First-principles data

compound	space group	case	theory	remark	result
tetragonal Ce$_{3}$Ni$_{2}$B$_{2}$N$_{3}$	I4/mmm	+1% biaxial strain in the (001) plane	r2SCAN+SOC	-	calculated band gap 0.00 eV
Mg4PbP2Sb2	P4/mmm	on the lattice of Mg4PbP2As2	r2SCAN meta-GGA	doubtful: the average over energy may be far from the value at the Fermi level itself, and can even change the other way	density of states within about 0.2 eV of the Fermi level 0.525 states/eV per atom
orthorhombic Zr$_{3}$Pt$_{2}$NiSi$_{3}$	Imm2	-	vdW-DF-cx	-	calculated band gap 0.94 eV
trigonal In$_{3}$Al$_{3}$Sb$_{2}$As$_{4}$	P3m1	-	MS1	-	calculated band gap 0.47 eV
Cu3K2RbP2	R-3m, No. 166	+2.25% axial strain in the [11-20] direction	r2SCAN meta-GGA	-	volume 23.9 Å³ per atom
Cu3Ag3Sn2In2	Pm	-	HSE06 hybrid DFT	-	density of states within about 0.2 eV of the Fermi level 0.295 states/eV per atom
orthorhombic AuPd$_{3}$	Cmmm	at 3 GPa	MACE-MPA-0 (machine-learned potential)	-	volume 15.8 Å³ per atom
RhCo3	P-6m2	-	r2SCAN+rVV10	-	density of states within about 0.2 eV of the Fermi level 0.776 states/eV per atom; mean Fermi velocity 3.887 10⁵ m/s; spin polarisation near the Fermi level -60.28 %; largest spin moment on one atom 1.921 μB
monoclinic HfTi$_{3}$Si$_{2}$Ge$_{2}$	Pm	+1% uniaxial strain along [001]	r2SCAN meta-GGA	-	volume 16.0 Å³ per atom
HfZrNbSe6	P3m1	-	LAK	-	density of states within about 0.2 eV of the Fermi level 0.850 states/eV per atom
Ba2SrMoO6	Fm-3m	-	DFT (PBEsol)	-	bulk modulus 115 GPa
IrCo3	Imm2	-0.8% biaxial strain in the (001) plane	DFT (PBEsol)	-	volume 11.4 Å³ per atom
Ag2AlGaSe4	I-4	-	r2SCAN meta-GGA	-	density 5.279 g/cm³; mean distance to the nearest neighbour 2.465 Å; lattice constant a 6.005 Å; lattice constant c 10.96 Å; mean distance from the Se site to its 4 nearest neighbours 2.533 Å
Mg2Y3Tl	P-3m1	-	r2SCAN+rVV10	-	density of states within about 0.2 eV of the Fermi level 0.781 states/eV per atom
BaHfAsPO8	Cm	-	mBJ	doubtful	mean electron effective mass 1.49 electron masses
hexagonal AlB$_{2}$	P6/mmm	-2% uniaxial strain along [1-100]	HSE12	-	calculated band gap 0.00 eV